Computed values

According to r²SCAN, Br incorporated on the S sublattice (5-fold site) in a sheet of ordered Sb2S1.5Te1.5 (1 in 6) (remark: doubtful: it includes the strain energy of another functional's geometry) has a ΔE_sub of -0.1 eV.
According to optB86b-vdW, C incorporated on the N sublattice (next to 3 Ge) in ordered Ge1.5Si1.5N4 in P-6 (1 in 16) (remark: doubtful: it includes the strain energy of another functional's geometry) has a ΔE_sub of 2.8 eV.
According to r²SCAN, B incorporated on the Si sublattice (site 3 of 5) in ordered Sn0.375Si0.625 in P3m1 (1 in 20) has a ΔE_sub of 0.5 eV.
According to PET-OMat-S (machine-learned potential), Zn incorporated on the Fe sublattice in intermetallic FeCoNi in I4mm (1 in 9) has a ΔE_sub of -0.1 eV.
According to PBEsol, Ce incorporated on the Al sublattice (site 3 of 3) in ordered In0.5Al1.5O3 in R3 (1 in 12) has a ΔE_sub of 2.5 eV.
According to PET-OMat-S (machine-learned potential), Cu incorporated on the Al sublattice in intermetallic Al3Zn in Pm-3m (1 in 24) has a ΔE_sub of -0.2 eV.
At the r²SCAN level, Bi incorporated on the Re sublattice in Mo1 Re1 S2 Te2 in Imm2 (1 in 4) shows a ΔE_sub of 2.2 eV.
According to optB88-vdW, I substituting for Se (site 1 of 3) in NbMoSSe3 in P3m1 (1 in 12) has a ΔE_sub of 0.7 eV.
At the PET-OMAD-S (machine-learned potential) level, Sb incorporated on the As sublattice in ordered InAs0.5P0.5 in P-4m2 (1 in 8) shows a ΔE_sub of 0.4 eV.
According to TPSS, Ga incorporated on the Al sublattice in intermetallic NbAl12 in Im-3 (1 in 24) (remark: doubtful: it includes the strain energy of another functional's geometry) has a ΔE_sub of -0.1 eV.
At the LAK level, O substituting for N in Ti2CN in I41/amd (1 in 8) (remark: doubtful: it includes the strain energy of another functional's geometry) shows a ΔE_sub of -2.0 eV.
At the SevenNet-l3i5 (machine-learned potential) level, Sb incorporated on the Ti sublattice in dolomite-type BaB2TiO6 (1 in 4) shows a ΔE_sub of 5.9 eV.
At the r²SCAN level, Ge incorporated on the Al sublattice (site 1 of 2) in Al2 As5 In4 Sb1 in P1 (1 in 4) shows a ΔE_sub of 1.7 eV.
At the PBE level, As incorporated on the Si sublattice (site 2 of 2) in ordered Ge0.75Si0.25 in P3m1 (1 in 8) (remark: doubtful: it includes the strain energy of another functional's geometry) shows a ΔE_sub of 0.3 eV.
According to PBE, Sn incorporated on the In sublattice (site 2 of 5) in indium aluminum arsenide In5AlAs6 in P1 (1 in 10) (remark: doubtful) has a ΔE_sub of 0.6 eV.
According to PBE, Se incorporated on the N sublattice in zirconium nitride Zr2N in P42/mnm (1 in 8) (remark: doubtful: it includes the strain energy of another functional's geometry) has a ΔE_sub of 3.0 eV.